quadruple perovskite CaCu3Mn4O12 (Im-3) by r2SCAN -> calculated band gap 0.33 eV
LiAg3Sn2Te4 (P4mm) by HSEsol -> calculated band gap 0.12 eV
Li2VN2 (Ibam) by HSE06 -> calculated band gap 1.04 eV
RbLiBe2O3 (Cmcm) by r2SCAN+rVV10 -> calculated band gap 3.20 eV
CaPtO3 (Cmcm) by r2SCAN -> calculated band gap 1.66 eV
InTaOBr4 (P4) by r2SCAN -> calculated band gap 1.80 eV
Ba2TiPoO6 (R3m) by HSE06 -> calculated band gap 3.79 eV
Cs2YF5 (P4/mmm) by HSE06 -> calculated band gap 8.19 eV
NbMn2 (P6_3/mmc) by r2SCAN -> calculated band gap 0.00 eV
TiCoBi (F-43m) by HSE06 -> calculated band gap 1.16 eV
elpasolite Rb2NaYF6 (Fm-3m) by r2SCAN -> calculated band gap 7.59 eV
Cs4TlBr5 (R-3m) by DD-RSH-CAM with spin-orbit coupling -> calculated band gap 5.81 eV
Rb2PtO2 (Immm) by r2SCAN -> calculated band gap 1.82 eV
LiCa2H4 (I4/mmm) by r2SCAN -> calculated band gap 0.00 eV
Cs2P4Se11 (C2) by HSE06 -> calculated band gap 2.40 eV
Ba2LaCuSe4 (Cmc21) by HSE06 -> calculated band gap 1.94 eV
LiAg2SbS3 (Cc) by r2SCAN+rVV10 -> calculated band gap 1.47 eV
Li2GeWO6 (C2) by HSE06 -> calculated band gap 4.12 eV
KSbF6 (R-3) by r2SCAN -> calculated band gap 6.45 eV
Rb2KWO3F3 (Fmm2) by r2SCAN -> calculated band gap 3.67 eV
LiAgSnTe2 (P4/nmm) by HSEsol -> calculated band gap 0.50 eV
LiAuS2 (P4_2/mmc) by r2SCAN -> calculated band gap 0.34 eV
H4S3Br2 (C2) by HSE06 -> calculated band gap 2.98 eV
ZnBe2N2 (Amm2) by HSE06 -> calculated band gap 3.33 eV
K2Li2GeS4 (C222) by HSE06 -> calculated band gap 3.54 eV
Hf6Ti2P (P-62m), spin polarisation off by r2SCAN -> calculated band gap 0.00 eV
LiF (Fm-3m) by an optimally tuned hybrid -> calculated band gap 15.23 eV; vs measured: band gap 13.6 eV (direct)
Rb2KYF6 (R-3) by HSE06 -> calculated band gap 8.52 eV
KCoCrF6 (I-4m2) by r2SCAN -> calculated band gap 1.26 eV
Mg5Se4I2 (P-3m1) by HSE06 -> calculated band gap 2.75 eV
K3Au3Bi2 (R-3m), start: HSE06 by GW (G₀W₀@HSE06) -> calculated band gap 1.42 eV
TiNbC (Cmmm) by r2SCAN -> calculated band gap 0.00 eV